DFT results

compound; space group; system; functional; remark; result
W(NtBu)2(NMe2)2 adsorbed on hydroxylated α-Al2O3(0001), with 15.3 bridging OH per nm²; -; undissociated, 0.73 molecules/nm²; r2SCAN+rVV10; not checked against measurements; Ead (negative values indicate attraction to the surface) -1.08 eV
adsorbate-free Ru (0001) facet; -; "Al atom (in AlCl2; bonded to 2 Cl, and to 3 Ru of the surface) of reacted AlCl3 (split into AlCl2 (on Ru) and Cl (on Ru)), surface concentration Γ = 0.99 nm⁻²"; r2SCAN ΔSCF on r2SCAN+rVV10 geometries; "not checked against measurements; other products may be lower"; "ΔBE(Al 2p3/2) vs. Al bonded to 3 Cl in gas-phase AlCl3, after adding the work function Φ of the adsorbate-free surface -4.61 eV; initial-state Al 2p3/2 CLS vs Al bonded to 3 Cl in AlCl3(g), after adding Φ of the adsorbate-free surface -1.29 eV; relaxation contribution to the Al 2p3/2 chemical shift relative to Al bonded to 3 Cl in the free AlCl3 molecule, after addition of the adsorbate-free substrate's work function -3.32 eV"
Si(nPr)Cl3 adsorbed on bare β-Mo2N(001); -; undissociated, 0.69 molecules/nm²; r2SCAN+rVV10; "this method missed its lab check; the surface is metastable, as it has a lower form; at best metastable, as a reacted form is lower in r2SCAN+rVV10; a bond of the surface opens"; Ead (negative values indicate attraction to the surface) -2.10 eV
GaEt3 adsorbed on amorphous InGaZnO4 with 6.9 OH per nm²; -; coverage 0.86 per nm², intact; r2SCAN+rVV10; "one small patch, and a learned potential made the glass; the surface is metastable, as it has a lower form"; "surface deformation energy 0.14 eV; adsorbate preparation energy 0.22 eV; E_int between the deformed adsorbate and surface -1.91 eV; adsorption energy contribution from nonlocal vdW correlation -0.54 eV"
CH2OH(a) → HCHO(a) + H(a) on the Mo(321) facet; -; -; harmonic transition-state theory on r2SCAN+rVV10//rev-vdW-DF2; the same calculation in rev-vdW-DF2 missed its lab check on barriers; "log₁₀ of the forward rate constant kf (s⁻¹) at 200 °C 8.2; log₁₀ of the forward rate constant kf (s⁻¹) at 300 °C 9.0; log₁₀ of the forward rate constant kf (s⁻¹) at 400 °C 9.6; log10 kb (s⁻¹ per site, unit coverages) at 300 °C -3.5"
OH-terminated m-ZrO2(-111) (4.5 bridging OH nm⁻²); -; "Si atom (in C3H9Si; bonded to 3 C, and to O of the surface) of the adsorbed product of the step O-H* + SiMe3(NMe2) → O-SiMe3* + HNMe2, surface concentration Γ = 0.75 nm⁻²"; HSE06 ΔSCF on r2SCAN+rVV10 geometries; "its lab check passed, but had no case like this; the product may have lower forms"; BE(Si 2p3/2) relative to E_vac of the surface prior to adsorption (single-line experimental calibration) 105.49 eV
HfN (hafnium nitride); No. 225; vacancy-assisted Al migration, substitutional on the N site, paired with a N vacancy, chemical potentials limited by the elemental phases or spontaneous vacancy formation, competing compounds neglected; RPBE on r2SCAN geometries; "the same calculation in r2SCAN missed its lab check; diffusion in real samples may be far faster"; "activation energy of diffusion with equilibrium vacancies, Hf-rich 2.40 eV; activation energy of diffusion with equilibrium vacancies, N-rich 3.17 eV"
a-HfO2 slab with 6.7 surface OH per nm²; -; "reaction [C6H5S]* + HfCl4 → Cl* + [C6H5S]HfCl3 at a full inhibitor layer of benzenethiol (bound by PhSH + OH* → C6H5S* + H2O; 4.2 per nm²), less one molecule per cell,, A = 1.19 nm² per cell"; rev-vdW-DF2//r2SCAN+rVV10; "not checked against measurements; one patch of a glass that a learned potential made"; energy of the separated products relative to the separated reactants 0.11 eV